With r²SCAN+rVV10, we obtain for Bi₂MnSnS₆ (C2/m, no. 12) a largest atomic moment of 4.33 μB, a magnetisation of 0.00 T and a lead of parallel spins over the best other order of -14 meV per magnetic atom.
With r²SCAN, we obtain for Sm2MoMn3Si4 (P-4m2) (remark: 4f moments left out) a largest atomic moment of 3.48 μB, a magnetisation of 0.12 T, a size of the spin polarisation at Fermi level of 11 % and a lead of parallel spins over the best other order of -84 meV per magnetic atom.
With r²SCAN, we obtain for Cd₃OsO₆ (Ia3̄, no. 206) a largest atomic moment of 0.96 μB, a magnetisation of 0.18 T, a size of the spin polarisation at Fermi level of 100 % and a lead of parallel spins over the best other order of 29.5 meV per magnetic atom.
Calculations on Mn₃SiBi₂ (P1̄, no. 2) with r²SCAN+rVV10 yield a largest atomic moment of 3.39 μB, a magnetisation of 0.22 T, a size of the spin polarisation at Fermi level of 2 % and a lead of parallel spins over the best other order of -97 meV per magnetic atom.
Calculations on ThFe (P2₁/m, no. 11) with GGA-PBEsol yield a largest atomic moment of 1.00 μB, a magnetisation of 0.00 T and a size of the spin polarisation at Fermi level of 0.00 %.
With r²SCAN+rVV10, we obtain for CoSe (cobalt monoselenide) (P3̄m1, no. 164) (remark: the magnetic order is undecided) a largest atomic moment of 2.01 μB and a magnetisation of 0.00 T.
With r²SCAN+U+rVV10, we obtain for FeTa₂O₆ (ferrous tantalate) (P1̄, no. 2) (remark: the magnetic order is undecided) a largest atomic moment of 3.45 μB, a magnetisation of 0.42 T and a lead of parallel spins over the best other order of 0.0 meV per magnetic atom. In the lab, FeTa2O6 (P42/mnm) shows an ordered moment of 4.08 μB (for Fe).
Calculations on V₃Fe₅Zn₂ (P4mm, no. 99) with r²SCAN yield a largest atomic moment of 2.70 μB, a magnetisation of 0.32 T and a size of the spin polarisation at Fermi level of 3 %.
With r²SCAN, we obtain for Mo₂SiO₆ (P2₁, no. 4) a largest atomic moment of 0.23 μB, a magnetisation of 0.00 T and a size of the spin polarisation at Fermi level of 3 %.
With r²SCAN, we obtain for Cr2Ge (Pmmn) a largest atomic moment of 3.12 μB, a magnetisation of 0.00 T, a size of the spin polarisation at Fermi level of 0.00 % and a lead of parallel spins over the best other order of -326.8 meV per magnetic atom.
Calculations on SrCaFeRuO6 (P21) with r²SCAN yield a largest atomic moment of 3.55 μB, a magnetisation of 0.00 T, a size of the spin polarisation at Fermi level of 0.00 % and a lead of parallel spins over the best other order of -24.8 meV per magnetic atom.
Calculations on Ni3Mo2N4 (R-3m) with r²SCAN yield a largest atomic moment of 1.39 μB, a magnetisation of 0.00 T, a size of the spin polarisation at Fermi level of 0.00 % and a lead of parallel spins over the best other order of -55 meV per magnetic atom.
Calculations on CoPtGa₂O₆ (R3̄m, no. 166) with r²SCAN+U yield a largest atomic moment of 2.63 μB, a magnetisation of 0.00 T, a size of the spin polarisation at Fermi level of 0.00 % and a lead of parallel spins over the best other order of -6 meV per magnetic atom.
With r²SCAN, we obtain for Ti₇Ge (P222, no. 16) a largest atomic moment of 0.42 μB, a magnetisation of 0.00 T, a size of the spin polarisation at Fermi level of 0.00 % and a lead of parallel spins over the best other order of -8 meV per magnetic atom.
Calculations on Y₂Mn₂Te₅ (C2/m, no. 12) with r²SCAN+rVV10 yield a largest atomic moment of 4.43 μB, a magnetisation of 0.00 T and a lead of parallel spins over the best other order of -65 meV per magnetic atom.
With r²SCAN, we obtain for FePtBe₂ (I4/mmm, no. 139) a largest atomic moment of 2.68 μB, a magnetisation of 0.00 T, a size of the spin polarisation at Fermi level of 0.00 % and a lead of parallel spins over the best other order of -28 meV per magnetic atom.
Calculations on V5Mn2Zn3 (C2/m) with r²SCAN (remark: the magnetic order is undecided) yield a largest atomic moment of 3.32 μB, a magnetisation of 0.00 T and a size of the spin polarisation at Fermi level of 0.00 %.
Calculations on KFeBr₃ (Pnma, no. 62) with r²SCAN+U+rVV10 yield a largest atomic moment of 3.61 μB, a magnetisation of 0.00 T and a lead of parallel spins over the best other order of -1 meV per magnetic atom. Measurements on KFeBr3 (Pnma) find an ordered moment of 3.7 μB (for Fe, neutron diffraction).
Calculations on MoMn₃Al₂C₂ (P3m1, no. 156) with r²SCAN (remark: the magnetic order is undecided) yield a largest atomic moment of 2.37 μB, a magnetisation of 0.00 T, a size of the spin polarisation at Fermi level of 0.00 % and a lead of parallel spins over the best other order of -18 meV per magnetic atom.
With r²SCAN+U, we obtain for TiIrF5 (P4/nmm) (remark: the magnetic order is undecided) a largest atomic moment of 0.47 μB, a magnetisation of 0.08 T, a size of the spin polarisation at Fermi level of 61 % and a lead of parallel spins over the best other order of 0.0 meV per magnetic atom.
Calculations on KIrO₄ (I4₁/a, no. 88) with r²SCAN yield a largest atomic moment of 0.55 μB, a magnetisation of 0.00 T and a lead of parallel spins over the best other order of -7.9 meV per magnetic atom.
Calculations on Cu₃SnO₅ (Pna2₁, no. 33) with r²SCAN+U yield a largest atomic moment of 0.70 μB, a magnetisation of 0.00 T and a lead of parallel spins over the best other order of -4 meV per magnetic atom.
With r²SCAN+D4, we obtain for Nb₂VSe₈S (P2₁/m, no. 11) a largest atomic moment of 1.18 μB, a magnetisation of 0.00 T, a size of the spin polarisation at Fermi level of 0.00 % and a lead of parallel spins over the best other order of -14 meV per magnetic atom.
Calculations on Nb₂WCoB₃ (Cmcm, no. 63) with r²SCAN (remark: the magnetic order is undecided) yield a largest atomic moment of 0.42 μB, a magnetisation of 0.00 T, a size of the spin polarisation at Fermi level of 0.00 % and a lead of parallel spins over the best other order of -1 meV per magnetic atom.